DFT results

Ag₂CuBr₄ [I4̄2m] / hybrid DFT (HSE06) / calculated min. direct gap: 1.49 eV
Ca₂ZnSb₂ [Pnma] / hybrid DFT (HSE06) / calculated min. direct gap: 0.56 eV / calculated band gap with SOC: 0.42 eV / calculated minimum direct band gap with spin-orbit coupling: 0.42 eV
Rb₂CrBr₂Cl₂ [Cmce] / hybrid DFT (HSE06) / calculated min. direct gap: 2.86 eV
Cs2SnI5Cl [I4mm] / hybrid DFT (HSE06) / calculated min. direct gap: 1.01 eV / calculated band gap with SOC: 0.86 eV / calculated minimum direct band gap with spin-orbit coupling: 0.86 eV
W₂NI₈ [P1̄] / hybrid DFT (HSE06) / calculated min. direct gap: 0.54 eV
K₂LiPaS₄ [P2/m] / hybrid DFT (HSE06) / calculated min. direct gap: 2.91 eV / calculated band gap with SOC: 2.68 eV / calculated minimum direct band gap with spin-orbit coupling: 2.70 eV
CsBiMnCl6 [P312] / hybrid DFT (HSE06) / calculated min. direct gap: 4.83 eV / calculated band gap with SOC: 3.69 eV
C₁₂H₁₀Cu₃N₃₆O₂ [P1̄] / hybrid DFT (HSE06) / calculated min. direct gap: 3.25 eV
CaEuSb [I4/mmm] / hybrid DFT (HSE06) / calculated min. direct gap: 0.62 eV
FrAl(SO₄)₂ [P3̄] / hybrid DFT (HSE06) / calculated min. direct gap: 7.50 eV / calculated band gap with SOC: 7.35 eV / calculated minimum direct band gap with spin-orbit coupling: 7.50 eV
Tl₂AuBr₅ [C2/m] / hybrid DFT (HSE06) / calculated min. direct gap: 1.57 eV / calculated band gap with SOC: 1.37 eV / calculated minimum direct band gap with spin-orbit coupling: 1.56 eV
CsTlAg₂F₆ [R3] / hybrid DFT (HSE06) / calculated min. direct gap: 2.50 eV / calculated band gap with SOC: 2.45 eV / calculated minimum direct band gap with spin-orbit coupling: 2.46 eV